Simulation summary

Compound	Space group	Theory	Average DOS within approximately ±0.4 eV of the Fermi level [states/eV per atom]
LaZnAl	Pnma	DFT-r2SCAN	0.487